Calculated properties

Compound  Case  Theory  Bader partial charge of indium [e]  Local magnetic moment on the In atom from Hirshfeld partitioning [μB]  net magnetic moment (spin) [μB]  d_min(In–N) [Å]
one In atom adsorbed on 6% biaxially tensile-strained free-standing monolayer h-BN with a single B vacancy  at the site where it adsorbs  r2SCAN+rVV10  1.61  0.00  0.0  1.95